[r2SCAN] intermetallic Hf3CoNi2Al3 in P-62m: atomic volume = 15 A^3/atom
[r2SCAN] niobium vanadium arsenide (NbVAs) in Pnma: ε_2 at 0.5 eV excluding the intraband (Drude) term = 93, ε_2 at 0.75 eV excluding the intraband (Drude) term = 61, ε_2 at 1 eV excluding the intraband (Drude) term = 37, ε_2 at 1.25 eV excluding the intraband (Drude) term = 31, ε_2 at 1.5 eV excluding the intraband (Drude) term = 30, ε_2 at 2 eV excluding the intraband (Drude) term = 22
[r²SCAN+rVV10] tin iridium selenide (SnIrSe3) in P21/m: spectral reflectance R(λ) at 450 nm = 44 %, spectral reflectance R(λ) at 550 nm = 39 %, spectral reflectance R(λ) at 633 nm = 44 %, spectral reflectance R(λ) at 650 nm = 44 %
[r²SCAN+rVV10] LiClO4·3H2O in P63mc: V_zz at the Li nucleus = 0.029 ×10²¹ V/m², η_Q(Li) = 0.00, unsigned quadrupole coupling constant (QCC) of Li = 0.028 MHz, maximum lithium nuclear quadrupole resonance (NQR) frequency = 0.014 MHz, V_zz at the H nucleus = 3.99 ×10²¹ V/m², η_Q(H) = 0.12
[r2SCAN] intermetallic NdCu9Al2 in I41/amd: worst-axis resistivity scaling figure of merit ρ_0 × λ = 13.1 ×10⁻¹⁶ Ω m²
[r²SCAN+U+rVV10] Rb2TlMoCl6 in P21/m: occupied Mo 4d band centre relative to the VBM = -2.40 eV, Cl 3p orbital occupancy per atom = 5.5, occupied Cl 3p band centre relative to the VBM = -2.04 eV
[r²SCAN+rVV10] lanthanum scandium antimonide (LaScSb) in P4/nmm: mean interband ε″ (800–2500 nm) = 20
[r2SCAN] strontium ruthenium silicide (SrRuSi3) in I4mm: ω_p = 4.38 eV, v_F,rms = 5.76 ×10⁵ m/s, ρ_0 × λ = 15.4 ×10⁻¹⁶ Ω m², minimum plasma frequency = 3.87 eV, max. plasma freq. = 4.61 eV, best-axis ρλ = 13.8 ×10⁻¹⁶ Ω m²